Calculated properties

RbGaGe [No. 129]
functional: r2SCAN+rVV10
average surface energy γ_avg of the Wulff particle: 0.28 J/m²
dominant facet family's share of the equilibrium crystal shape (ECS) area: 60 %
degree of flatness of the equilibrium particle shape: 2.96
elongation of the equilibrium morphology: 1
sphericity of the Wulff shape: 0.74
E_f of a 5 nm nanoparticle: -0.127 eV/atom

PdO2 [Pnma]
functional: r2SCAN+rVV10
average surface energy γ_avg of the Wulff particle: 1.16 J/m²
dominant facet family's share of the equilibrium crystal shape (ECS) area: 61 %
degree of flatness of the equilibrium particle shape: 2.94
elongation of the equilibrium morphology: 1.16
sphericity of the Wulff shape: 0.74
E_f of a 5 nm nanoparticle: -0.351 eV/atom

KNbO3 [P2/c]
functional: DFT-r2SCAN
remark: with most of the surface rearranged
average surface energy γ_avg of the Wulff particle: 0.44 J/m²
dominant facet family's share of the equilibrium crystal shape (ECS) area: 29 %
degree of flatness of the equilibrium particle shape: 1.12
elongation of the equilibrium morphology: 2.01
sphericity of the Wulff shape: 0.85
E_f of a 5 nm nanoparticle: -2.675 eV/atom

Pa₂SnO₆ [No. 15]
functional: DFT-r2SCAN
average surface energy γ_avg of the Wulff particle: 0.43 J/m²
dominant facet family's share of the equilibrium crystal shape (ECS) area: 64 %
degree of flatness of the equilibrium particle shape: 4.14
elongation of the equilibrium morphology: 1.01
sphericity of the Wulff shape: 0.67
E_f of a 5 nm nanoparticle: -3.180 eV/atom

Ta₂MoBAs [No. 63]
functional: r2SCAN+rVV10
average surface energy γ_avg of the Wulff particle: 1.05 J/m²
dominant facet family's share of the equilibrium crystal shape (ECS) area: 70 %
degree of flatness of the equilibrium particle shape: 4.5
elongation of the equilibrium morphology: 1.11
sphericity of the Wulff shape: 0.63
E_f of a 5 nm nanoparticle: -0.384 eV/atom

NaBa₃TaO₆ [No. 167]
functional: DFT-r2SCAN
average surface energy γ_avg of the Wulff particle: 0.89 J/m²
dominant facet family's share of the equilibrium crystal shape (ECS) area: 43 %
degree of flatness of the equilibrium particle shape: 1
elongation of the equilibrium morphology: 1.13
sphericity of the Wulff shape: 0.95
E_f of a 5 nm nanoparticle: -2.868 eV/atom

Bi2In7Se12 [R-3m]
functional: r2SCAN+rVV10
average surface energy γ_avg of the Wulff particle: 0.24 J/m²
dominant facet family's share of the equilibrium crystal shape (ECS) area: 57 %
degree of flatness of the equilibrium particle shape: 3.24
elongation of the equilibrium morphology: 1
sphericity of the Wulff shape: 0.72
E_f of a 5 nm nanoparticle: -0.483 eV/atom

BaPdO₂ [No. 62]
functional: DFT-r2SCAN
average surface energy γ_avg of the Wulff particle: 0.72 J/m²
dominant facet family's share of the equilibrium crystal shape (ECS) area: 36 %
degree of flatness of the equilibrium particle shape: 1.18
elongation of the equilibrium morphology: 1.84
sphericity of the Wulff shape: 0.86
E_f of a 5 nm nanoparticle: -1.706 eV/atom